{"formula": "AlB7N6P2", "sg": "Cm", "case": "at 1.5 GPa", "xc": "PBE+D3(BJ)", "average volume per atom [Å³ per atom]": 10.4}
{"formula": "Pt3PdZn4", "sg": "Pmm2", "xc": "DFT-PBE", "calculated Eg [eV]": 0.00}